DFT results

## α-cristobalite SiO2(101) with 4.9 single silanols per nm², reaction Hf-O-H* + ZrCl4 → Hf-O-ZrCl3* + HCl (next cycle's ligand exchange; following O-H* + HfCl4 → O-HfCl3* + HCl and then O-HfCl3* + H2O → O-HfCl2(OH)* + HCl and then O-HfCl2(OH)* + H2O → O-HfCl(OH)2* + HCl and then O-HfCl(OH)2* + H2O → O-Hf(OH)3* + HCl; the grafted Hf is bonded to one O and one OH of the surface), 1.63 nm² cell
ωB97M-V//r2SCAN+rVV10 results
remark: not checked against measurements
reaction energy (from the separated reactants to the separated products): -0.62 eV
reaction energy (from the separated reactants to the separated products, at the best site found): -0.78 eV
reaction energy (from the separated reactants to the adsorbed products, before desorption): -0.90 eV
desorption energy of the gaseous product: 0.28 eV

## the reaction CH2C(C)CH* → CH2CC* + CH* on Si-terminated tetragonal MoSi2(112)
harmonic transition-state theory on optB88-vdW//rev-vdW-DF2 results
remark: the same calculation in rev-vdW-DF2 missed its lab check on barriers; the surface itself rearranges
log10 of the forward rate constant in s⁻¹ (200 °C): -7.6
log10 of the forward rate constant in s⁻¹ (300 °C): -3.8
log10 of the forward rate constant in s⁻¹ (400 °C): -1.2
log10 of the backward rate constant in s⁻¹ (300 °C, per site at unit coverages): -0.5